First-principles data

PET-OMat-S (machine-learned potential) predicts that trigonal GeSi (P3̄m1, No. 164) (+2.4% (0001) biaxial strain, out-of-plane dimension fixed) has a strain energy per atom of 14.05 meV/atom and a mean biaxial stress (tension positive) of 4.024 GPa.